Computed values

## a-In-Ga-O (cation ratio In:Ga = 3:1), O atom (bonded to 1 In and 2 Ga; 2.77 Å from the defect) at interstitial H (charge -1; as a hydroxyl; nearest metals In at 2.6 Å, Ga at 2.8 Å, Ga at 2.8 Å, In at 2.9 Å and Ga at 3.0 Å)
r2SCAN results
remark: not checked against measurements; a learned potential made the glass; it may ionize in a larger cell; metals trap two of the electrons, and in HSE06 such forms are almost never as stable as charge +1; without the cell's charged background, about 0.2 eV higher per unit of positive charge; with the core hole its sign may differ
initial-state O 1s core-level binding energy shift relative to the O average in the defect-free film: 0.40 eV
change in the atom's initial-state O 1s binding energy on introducing the defect: 0.05 eV

## amorphous In2O3 (a-In2O3), O atom (bonded to 3 In; 3.08 Å from the defect) at an O vacancy (charge +2; the missing O was bonded to 4 In; nearest metals In at 2.2 Å, In at 2.4 Å, In at 2.4 Å, In at 2.7 Å and In at 4.0 Å)
r2SCAN results
remark: not checked against measurements; a learned potential made the glass; without the cell's charged background, about 0.2 eV higher per unit of positive charge; with the core hole its sign may differ
initial-state O 1s core-level binding energy shift relative to the O average in the defect-free film: -0.31 eV
change in the atom's initial-state O 1s binding energy on introducing the defect: 0.26 eV